Task: estimate the r²SCAN result for NdH2F [Fm-3m] (remark: 4f moments left out).
Answer: net spin moment 0.0 μB/atom

Q: What does r²SCAN give for La2O3 [R-3m]?
A: The net spin moment is 0.0 μB/atom.

Task: estimate the r²SCAN result for defect chalcopyrite manganese gallium selenide.
Answer: net spin moment 0.0 μB/atom

Task: estimate the r2SCAN+rVV10 result for ZrAsTe [P4/nmm, tetragonal].
Answer: net spin moment 0.0 μB/atom

Task: estimate the r²SCAN result for lanthanum platinum silicide (LaPtSi) [I4₁md, tetragonal].
Answer: net spin moment 0.0 μB/atom

Task: estimate the r2SCAN+U result for manganese rhodium oxide (MnRhO₃) [C2, monoclinic] (remark: the magnetic order is undecided).
Answer: net spin moment 0.8 μB/atom

Q: What does r²SCAN give for lithium molybdenum selenide (LiMoSe₂) [F-43m, cubic]?
A: The net spin moment is 0.0 μB/atom.

Q: What does r²SCAN give for FeCo3 [Pm-3m]?
A: The net spin moment is 2.0 μB/atom.